At the r2SCAN on HSE06 geometries level, the S_N–Zr_Al pair in aluminum nitride (AlN) (charge +1, spin 1/2, about Cs symmetry, nucleus: Al with 3 N at 1.85 to 1.86 Å and 1 S at 2.20 Å, 3.83 Å from the atom with the most spin) shows a quadrupole coupling constant C_Q(²⁷Al) of 11.0 MHz and a spin density integrated over the atom's Voronoi cell of 0.019 electrons.